Calculations on AgBeAuSiTe₄ (I4̄, No. 82) (temperature: 300) with r²SCAN yield a c-axis lattice thermal conductivity at 300 K from the Boltzmann transport equation with r2SCAN of 0.40 W/(m·K).

With r²SCAN, we obtain for ZnGa₂TiN₄ (I4̄2m, No. 121) (temperature: 300) a c-axis lattice thermal conductivity at 300 K from the Boltzmann transport equation with r2SCAN of 59.26 W/(m·K) and a relative increase in r²SCAN κ_lat at T = 300 K on removing phonon-isotope scattering of 6.9 %.

Calculations on Pd₃TiO₈ (Pm, No. 6) (temperature: 300) with r²SCAN yield a c-axis lattice thermal conductivity at 300 K from the Boltzmann transport equation with r2SCAN of 10.26 W/(m·K).

With r2SCAN+rVV10, we obtain for NaGa₃SnP₄ (P3m1, No. 156) (temperature: 300) a c-axis lattice thermal conductivity at 300 K from the Boltzmann transport equation with r2SCAN of 1.81 W/(m·K).

With r²SCAN, we obtain for ordered CdSn₀.₅Si₀.₅As₂ (I4̄, No. 82) (temperature: 300, grain: 50) a c-axis lattice thermal conductivity at 300 K from the Boltzmann transport equation with r2SCAN of 5.65 W/(m·K) and a fraction of bulk lattice thermal conductivity retained at a grain size of 50 nm at 300 K (r2SCAN) of 32 %.

With r²SCAN, we obtain for AlAsO4 (Cmmm) (temperature: 300, grain: 20) a c-axis lattice thermal conductivity at 300 K from the Boltzmann transport equation with r2SCAN of 69.14 W/(m·K).

With r²SCAN, we obtain for 2H-CuScO₂ (temperature: 300) a c-axis lattice thermal conductivity at 300 K from the Boltzmann transport equation with r2SCAN of 31.72 W/(m·K).

With r2SCAN+rVV10, we obtain for ordered In₀.₅Ga₀.₅Te (R3m, No. 160) (temperature: 300) a c-axis lattice thermal conductivity at 300 K from the Boltzmann transport equation with r2SCAN of 1.25 W/(m·K).

With r²SCAN, we obtain for Bi₂Ti₂O₇ (P2₁, No. 4) (temperature: 300) a c-axis lattice thermal conductivity at 300 K from the Boltzmann transport equation with r2SCAN of 1.11 W/(m·K).

With r²SCAN, we obtain for MgTi(BO₃)₂ (R3̄, No. 148) (temperature: 300) a c-axis lattice thermal conductivity at 300 K from the Boltzmann transport equation with r2SCAN of 9.71 W/(m·K).

With r2SCAN+rVV10, we obtain for LiAlSe2 (P-4m2) (temperature: 300) a c-axis lattice thermal conductivity at 300 K from the Boltzmann transport equation with r2SCAN of 9.33 W/(m·K).

With r2SCAN+rVV10, we obtain for PdSnS (P213) (temperature: 300) a c-axis lattice thermal conductivity at 300 K from the Boltzmann transport equation with r2SCAN of 14.29 W/(m·K).

With r²SCAN, we obtain for CaHfNi₂Sb₂ (P4̄m2, No. 115) (temperature: 300) a c-axis lattice thermal conductivity at 300 K from the Boltzmann transport equation with r2SCAN of 5.03 W/(m·K).

Calculations on ReOs2GaGe4 (Pnn2) (temperature: 300) with r²SCAN yield a c-axis lattice thermal conductivity at 300 K from the Boltzmann transport equation with r2SCAN of 1.64 W/(m·K).

Calculations on CdInSbTe (R3m, No. 160) (temperature: 300) with r²SCAN yield a c-axis lattice thermal conductivity at 300 K from the Boltzmann transport equation with r2SCAN of 5.87 W/(m·K).

Calculations on RaIn₄Se₇ (Pmn2₁, No. 31) (temperature: 300) with r²SCAN yield a c-axis lattice thermal conductivity at 300 K from the Boltzmann transport equation with r2SCAN of 0.43 W/(m·K).

With r2SCAN+rVV10, we obtain for Be3Al9C3N7 (R3m) (temperature: 300) a c-axis lattice thermal conductivity at 300 K from the Boltzmann transport equation with r2SCAN of 40.71 W/(m·K).

With r²SCAN, we obtain for CsBaVSe₄ (Pnma, No. 62) (temperature: 300) a c-axis lattice thermal conductivity at 300 K from the Boltzmann transport equation with r2SCAN of 0.20 W/(m·K).

Calculations on PdPt3S4 (P42/m) (temperature: 300) with r²SCAN yield a c-axis lattice thermal conductivity at 300 K from the Boltzmann transport equation with r2SCAN of 23.75 W/(m·K).

With r²SCAN, we obtain for AlF3 (Im-3) (temperature: 300, grain: 20) a c-axis lattice thermal conductivity at 300 K from the Boltzmann transport equation with r2SCAN of 15.19 W/(m·K). Measurements on AlF3 (phase not stated) find a thermal conductivity of 0.31 W/(m K) (cross-plane, 0.194-0.544 um film on sapphire).

Calculations on CuIn5Te8 (I-4m2) (temperature: 300) with r2SCAN+rVV10 yield a c-axis lattice thermal conductivity at 300 K from the Boltzmann transport equation with r2SCAN of 3.01 W/(m·K).

With r²SCAN, we obtain for YRuBeB (Pna2₁, No. 33) (temperature: 300) a c-axis lattice thermal conductivity at 300 K from the Boltzmann transport equation with r2SCAN of 20.01 W/(m·K).

With r²SCAN, we obtain for Lu₂O₃ (R3̄c, No. 167) (temperature: 300) a c-axis lattice thermal conductivity at 300 K from the Boltzmann transport equation with r2SCAN of 15.26 W/(m·K). Measurements on Lu2O3 (bixbyite, Ia-3) find a thermal conductivity of 12.5 W/(m K) (303 K, undoped).

With r²SCAN, we obtain for kesterite Cu₂ZnSiSe₄ (temperature: 300) a c-axis lattice thermal conductivity at 300 K from the Boltzmann transport equation with r2SCAN of 4.78 W/(m·K).